Simulation summary

ScHf5C6 [C2/m], Nb substituting for Hf (site 1 of 3), 1 in 20
functional: r2SCAN meta-GGA
near-Fermi-level density of states (DOS, window half-width ≈ 0.4 eV): 0.195 states/eV per atom